First-principles data

Tl<sub>16</sub>Hg<sub>7</sub>TaTe<sub>16</sub> [P1]; r2SCAN+rVV10; mass per unit volume 8.58 g cm⁻³; energy relative to competing phases 56 meV/atom; cohesive energy of the solid 2.52 eV/atom; density of states at the Fermi level 0.00 per eV per atom
CoIr<sub>3</sub> [I4/mmm], dilute Zr impurity; r2SCAN meta-GGA; Zr solution enthalpy -1.88 eV; solution energy of Zr at the solubility limit 1.33 eV; Zr solute misfit volume ΔV 9.1 Å³